{"compound": "Rh3Zn5", "space_group": "Cmmm", "method": "DFT (PBEsol)", "remark": "without LO-TO splitting", "highest Γ-point phonon frequency [cm^-1]": 252}
{"compound": "MgBeZn2O4", "space_group": "I-42m", "method": "SevenNet-l3i5 (machine-learned potential)", "remark": "without LO-TO splitting", "highest Γ-point phonon frequency [cm^-1]": 637}
{"compound": "Nb3Ru4Cu", "space_group": "#139", "system": "-2.4% biaxial strain in the (001) plane", "method": "DFT (PBEsol)", "remark": "without LO-TO splitting", "highest Γ-point phonon frequency [cm^-1]": 272}
{"compound": "dititanium nitride", "space_group": "#164", "system": "on the lattice of Hf2N", "method": "HSEsol", "remark": "without LO-TO splitting", "highest Γ-point phonon frequency [cm^-1]": 462}
{"compound": "BaNi3Li2", "space_group": "P6/mmm", "method": "DFT (PBEsol)", "remark": "without LO-TO splitting", "highest Γ-point phonon frequency [cm^-1]": 437}
{"compound": "Ag2CuIn", "space_group": "#139", "system": "on the lattice of Pd2CuIn", "method": "DFT (PBEsol)", "remark": "without LO-TO splitting", "highest Γ-point phonon frequency [cm^-1]": 220}
{"compound": "MgZn2S2Se", "space_group": "#44", "method": "PET-OMat-S (machine-learned potential)", "remark": "without LO-TO splitting", "highest Γ-point phonon frequency [cm^-1]": 354}
{"compound": "Hf2IrPtCu2Al2", "space_group": "#115", "method": "PET-MAD-S 1.6 (machine-learned potential)", "remark": "without LO-TO splitting", "highest Γ-point phonon frequency [cm^-1]": 290}
{"compound": "LaOH", "space_group": "#166", "method": "DFT (PBEsol)", "remark": "without LO-TO splitting", "highest Γ-point phonon frequency [cm^-1]": 910}
{"compound": "Na4ZnAs2", "space_group": "#166", "system": "-1.6% biaxial strain in the (0001) plane", "method": "HSE06 hybrid DFT", "remark": "without LO-TO splitting", "highest Γ-point phonon frequency [cm^-1]": 329}
{"compound": "Ca3Sb2S4Te2", "space_group": "#166", "method": "rVV10", "remark": "without LO-TO splitting", "highest Γ-point phonon frequency [cm^-1]": 300}
{"compound": "LaPdZn2Al", "space_group": "#44", "method": "r2SCAN meta-GGA", "remark": "without LO-TO splitting", "highest Γ-point phonon frequency [cm^-1]": 264}
{"compound": "HfPtS4", "space_group": "P-3m1", "system": "-2% biaxial strain in the (0001) plane", "method": "DFT-LDA", "remark": "without LO-TO splitting", "highest Γ-point phonon frequency [cm^-1]": 350}
{"compound": "baddeleyite-type NbNO", "system": "+1.5% biaxial strain in the (010) plane", "method": "r2SCAN+D3(BJ)", "remark": "without LO-TO splitting", "highest Γ-point phonon frequency [cm^-1]": 810}
{"compound": "LaInF6", "space_group": "#225", "system": "+2% biaxial strain in the (001) plane, other dimensions held", "method": "HSE06 hybrid DFT", "remark": "without LO-TO splitting", "highest Γ-point phonon frequency [cm^-1]": 554}
{"compound": "ZrIrNiSi2", "space_group": "#119", "system": "on the lattice of ZrCoNiSi2", "method": "SevenNet-0 (machine-learned potential)", "remark": "without LO-TO splitting", "highest Γ-point phonon frequency [cm^-1]": 582}